Calculated properties

We ran r2SCAN+rVV10 with HSE06 band edges on the TiGe2(111)/NaInS2(10-14) contact (remark: this method failed a lab check: a barrier's change between two metals on one substrate) and found that its n-type Schottky barrier height is 0.87 eV and its p-type Schottky barrier height is 1.93 eV. We ran r2SCAN+rVV10 with HSE06 band edges on a Pr2O2S(0001)/RbLuO2(0001) stack (remark: 4f levels left out) and found that its valence band discontinuity ΔE_v (positive if higher in Pr2O2S) is -2.90 eV and its conduction band discontinuity ΔE_c (positive if higher in Pr2O2S) is -4.20 eV. When a Cu3NbS4(110)/c-BN(110) stack is calculated with r2SCAN+rVV10 with HSE06 band edges, the valence band discontinuity ΔE_v (positive if higher in Cu3NbS4) is 1.61 eV and the conduction band discontinuity ΔE_c (positive if higher in Cu3NbS4) is -1.60 eV. We ran r2SCAN+rVV10 with HSE06 band edges on an AlInAs2(001) [zincblende (100)]/Ba4Sb2O(001) stack and found that its valence band discontinuity ΔE_v (positive if higher in AlInAs2) is -0.41 eV and its conduction band discontinuity ΔE_c (positive if higher in AlInAs2) is 0.03 eV. When NbRh on InAs(001) is calculated with r2SCAN with HSE06 band edges (remark: this method failed its lab check), the n-type Schottky barrier height is -0.22 eV and the p-type Schottky barrier height is 0.47 eV. When Hf2Si(211) grown on Th(111) is calculated with r2SCAN+rVV10, the work of separation is 2.71 J m⁻², the minimum distance across the interface d_min is 2.78 Å and the Φ(Hf2Si) − Φ(Th) is 0.61 eV. We ran r2SCAN+rVV10 with HSE06 band edges on P63/mmc Nb2AlC(0001) on Pm-3m SrMnO3(111) (remark: this method failed a lab check: a barrier's change between two metals on one substrate) and found that its n-type Schottky barrier height is 0.37 eV and its p-type Schottky barrier height is 1.58 eV. We ran r2SCAN+rVV10 on Rb2O(110) grown on ScAlN2(110) [wurtzite (10-10)] and found that its work of separation is 2.00 J m⁻², its minimum distance across the interface d_min is 1.99 Å and its interface dipole potential is -2.02 eV.